Computed values

r²SCAN run on silicon carbodiimide nitride in Aea2, No. 41, bismuth substitutional on carbon (remark: this charge state isn't settled) finished: Bader charge of the Bi atom (defect charge +1) = 1.66 e